First-principles data

r2SCAN with HSE06 band edges gives Ir on Al's site in ScAl7N8 (Cm) (an ordered alloy, on the 2a site with 4 N neighbours at a mean 1.91 Å) (remark: such peaks were too low in GaN) a free-to-bound emission peak (radiative electron capture, initial q = +1) of 2.16 eV.

r2SCAN with HSE06 band edges gives Sr on Ga's site in Ga3AlP4 (P-43m) (an ordered alloy) (remark: such peaks were too low in GaN; this method missed its lab check on levels) a free-to-bound emission peak (radiative electron capture, initial q = 0) of 1.34 eV.

r2SCAN+rVV10 with HSE06 band edges predicts that a Mn substitutional on Al in tetragonal Al$_2$SbAs (P$\bar{4}$m2, #115) (chemically ordered alloy) (remark: such peaks were too low in GaN; this method missed its lab check on levels) has a free-to-bound emission peak (radiative electron capture, initial q = 0) of 0.60 eV.

r2SCAN with HSE06 band edges predicts that a W substitutional on Ga in cubic GaAl$_3$P$_4$ (P$\bar{4}$3m, #215) (chemically ordered alloy) (remark: such peaks were too low in GaN) has an emission peak energy for radiative hole capture in charge state 0 of 1.52 eV.

r2SCAN with HSE06 band edges gives an Ag interstitial defect in rhombohedral yttrium oxide fluoride (R$\bar{3}$m, #166) (remark: a lower state may be missing; such peaks were too low in GaN) an emission peak energy for radiative hole capture in charge state -1 of 3.73 eV.

r2SCAN with HSE06 band edges predicts that interstitial Pd in alpha-TeO2 (P41212) (remark: a lower state may be missing; such peaks were too low in GaN) has an emission peak energy for radiative hole capture in charge state 0 of 1.05 eV.

r2SCAN with HSE06 band edges gives a Cu interstitial defect in cubic lanthanum(III) oxide (Ia$\bar{3}$, #206) (remark: a lower state may be missing; the carriers may be the host's own; such peaks were too low in GaN) a free-to-bound emission peak (radiative electron capture, initial q = +2) of 2.83 eV.

r2SCAN with HSE06 band edges gives Au on B's site in Al7BN8 (Cm) (an ordered alloy) (remark: such peaks were too low in GaN) a free-to-bound emission peak (radiative electron capture, initial q = -1) of 1.87 eV.

r2SCAN with HSE06 band edges predicts that Ca on Ta's site in Ta3N5 (Cmcm) (on the 4c site with 6 N neighbours at a mean 2.08 Å) (remark: a lower state may be missing; not converged with the cell's size; such peaks were too low in GaN) has a free-to-bound emission peak (radiative electron capture, initial q = +1) of 0.72 eV.

r2SCAN with HSE06 band edges predicts that a Cl interstitial defect in tetragonal zirconium orthosilicate (I4$_1$/amd, #141) (remark: a lower state may be missing; such peaks were too low in GaN) has a free-to-bound emission peak (radiative electron capture, initial q = 0) of 2.09 eV.

r2SCAN with HSE06 band edges + a polaron self-interaction correction predicts that a Ca substitutional on Zr in hafnium zirconate (P2$_1$, #4) (chemically ordered alloy) (remark: a charge may not be stable; such peaks were too low in GaN) has a free-to-bound emission peak (radiative electron capture, initial q = -1) of 3.55 eV.

r2SCAN+rVV10 with HSE06 band edges predicts that interstitial B in zinc-blende CdTe (F-43m) (remark: a lower state may be missing; such peaks were too low in GaN) has a free-to-bound emission peak (radiative electron capture, initial q = +3) of 0.49 eV.

r2SCAN with HSE06 band edges predicts that a Pt interstitial defect in ferroelectric SBT (remark: a lower state may be missing; such peaks were too low in GaN) has a free-to-bound emission peak (radiative electron capture, initial q = +4) of 1.72 eV.

r2SCAN with HSE06 band edges gives Be on Y's site in YAl3N4 (Cm) (an ordered alloy) (remark: a charge may not be stable; such peaks were too low in GaN; this method missed its lab check on levels) a free-to-bound emission peak (radiative electron capture, initial q = 0) of 1.23 eV.

r2SCAN with HSE06 band edges predicts that a Sn substitutional on Mg in cubic MgZn$_3$Se$_4$ (P$\bar{4}$3m, #215) (chemically ordered alloy) (remark: such peaks were too low in GaN) has an emission peak energy for radiative hole capture in charge state +1 of 0.85 eV.

r2SCAN with HSE06 band edges + a polaron self-interaction correction gives a Na substitutional on Mg in orthorhombic MgZnO$_2$ (Pmc2$_1$, #26) (chemically ordered alloy) (remark: such peaks were too low in GaN; this method missed its lab check on levels) a free-to-bound emission peak (radiative electron capture, initial q = 0) of 1.99 eV.